First-principles data

Within DFT (r2SCAN), a neutral missing Zr atom (v_Zr) in tetragonal NiZrGe2 [P4/nmm, No. 129] (32-atom cell, μ_i = μ_i(pure element)) is found to have a ΔE_f of 3.93 eV.
Ge substituting for Si in HfNi2Si2 [I4/mmm] (1 in 18) was studied in PET-OMat-S (machine-learned potential), where its substitution energy E_sub equals 0.74 eV.
orthorhombic ordered Ga0.8Al0.2As [Imm2, No. 44] was studied in MACE-MPA-0 (machine-learned potential), where its atomic volume equals 23.6 Å³ per atom.
Within hybrid DFT (HSE06), Ag substituting for Pd (site 2 of 3) in SrPd12 [Immm] (1 in 24) is found to have a substitution energy E_sub of -0.37 eV.
In incorporated on the Al sublattice (In_Al) (site 1 of 3) in monoclinic Al3Ga5As7Sb [Pm, No. 6] (1 out of 6) was studied in HSE03, where its theoretical maximum bandgap in the neighbourhood of the Fermi energy equals 0.868 eV and its theoretical HOMO-LUMO energy gap ΔE_HL equals 0.868 eV.
Within DFT (r2SCAN), a (100) slab of orthorhombic Pt2YSi [Pnma, No. 62] (7.3 Å thick) is found to have an average nearest-neighbour interatomic distance of 2.547 Å, a distance between the top and bottom atomic planes of the slab of 5.858 Å and a smallest interatomic separation of 2.405 Å.
Within HISS, a (001) slab of orthorhombic perovskite InYO3 (5.5 Å thick) is found to have a theoretical minimum direct band gap of 4.087 eV.
A (110) slab of tetragonal GaRu5Ti4 [P4/mmm, No. 123] (4.3 Å thick) was studied in DFT (r2SCAN), where its E_surf equals 2.53 J m-2.
Within mBEEF, a two-dimensional structure of monoclinic Ga3In5Te4Se4 [Cm, No. 8] (2 layers thick) is found to have a theoretical minimum direct band gap of 1.040 eV.
Within DFT-PBEsol, Mn incorporated on the Ge sublattice (Mn_Ge) in hexagonal Ni2Ge [P63/mmc, No. 194] (with 8.33% manganese) is found to have a DOS near E_F (about ±0.4 eV) of 0.588 states/eV per atom, a DOS spin polarization near E_F of 0.59 %, a net μ_spin per cell of 4.629 μB and a highest spin moment of any atom of 3.402 μB.
Si incorporated on the Ge sublattice (Si_Ge) in orthorhombic PtHfGe [Pnma, No. 62] (1 out of 8) was studied in hybrid DFT (HSE06), where its theoretical HOMO-LUMO energy gap ΔE_HL equals 0.000 eV.
Within B1WC, Pb3SnO6 [R-3] is found to have a theoretical maximum bandgap in the neighbourhood of the Fermi energy of 1.771 eV and a theoretical HOMO-LUMO energy gap ΔE_HL of 1.771 eV.
Within DFT (r2SCAN), a (100) slab of tetragonal Au3BaGe [I4mm, No. 107] (9.5 Å thick) is found to have an E_surf of 0.69 J m-2.
monoclinic SiSSe [P21/c, No. 14] was studied in HSE06+D3, where its a equals 6.776 Å, its lattice constant b equals 7.855 Å, its lattice parameter c equals 6.185 Å, its ρ_calc equals 2.935 g/cm3, its average nearest-neighbour interatomic distance equals 2.175 Å and its lattice angle β of the conventional cell equals 107.0 deg. Experiment gives SiSSe (phase not stated) a density of 2.63 g/cm³ (orthorhombic, shock-synthesised).
A (110) slab of orthorhombic AlGaNP [Pmc21, No. 26] (9.1 Å thick) was studied in hybrid DFT (HSE06), where its E_surf equals 0.74 J m-2.
Within MACE-MPA-0 (machine-learned potential), monoclinic MoW2Ta3 [P2/m, No. 10] is found to have a bulk modulus B_0 of 285 GPa.